Calculated properties

When Fe6Sn3SiGe2 (space group Immm, no. 71) is calculated with AM05, the heat of formation is 0.02 eV/atom.
We ran r²SCAN on AlNiP (space group P63/mmc, no. 194) and found that its heat of formation is -0.27 eV/atom.
We ran PET-OMat-S (machine-learned potential) on Ta2Pb (space group I4/mmm, no. 139) and found that its heat of formation is 0.36 eV/atom.
We ran vdW-DF-C09 on CaLaRuCu (space group Amm2) and found that its heat of formation is -0.08 eV/atom.
When InGa6P5As2 (space group R3m, no. 160) is calculated with HSE06 (remark: doubtful: it includes the strain energy of another functional's geometry), the heat of formation is -0.45 eV/atom.
We ran r²SCAN on Cu2InAlS4 (space group I-4, no. 82) and found that its heat of formation is -0.82 eV/atom.
We ran LDA on CsRbK2ZnSb2 (space group R3m, no. 160) and found that its heat of formation is -0.43 eV/atom.
We ran MACE-MPA-0 (machine-learned potential) on Ag2Co5 (space group I4/mmm, no. 139) and found that its heat of formation is 0.17 eV/atom.
When PdNiGeSi (space group Pmn21, no. 31) is calculated with HSE06 (remark: doubtful: it includes the strain energy of another functional's geometry), the heat of formation is -0.47 eV/atom.
When LiZnBiF6 (space group P3, no. 143) is calculated with PBEsol, the heat of formation is -2.45 eV/atom.
When Sn3MgSSe3 (space group R3m, no. 160) is calculated with PET-OMat-S (machine-learned potential), the heat of formation is -0.62 eV/atom.
We ran mBEEF on RbBa2TaO5 (space group Immm, no. 71) and found that its heat of formation is -2.92 eV/atom.